First-principles data

With DFT (PBEsol), we obtain for a 2-atom Zn cluster on Ti(0001) (lowest heaped or upright form) (remark: the program warned about an electronic state; the slab's magnetism may be an artefact) a shortest Zn-Zn distance within the cluster of 2.47 Å, a shortest distance to a surface Ti atom of 2.63 Å, a net Hirshfeld spin moment on the cluster of 0.0 μB and an adhesion energy against the free cluster frozen in this shape (positive if bound) of 2.43 eV.